DFT results

formula  space group  case  theory  distance between W and its nearest neighbor Al in the +2 charge state [Å]  distance between W and its nearest neighbor Al in the +1 charge state [Å]  distance between W and its nearest neighbor Al in the 0 charge state [Å]
tetragonal Al2SbAs  P-4m2, No. 115  interstitial W, ordered alloy  HSE06  2.71  2.65  2.64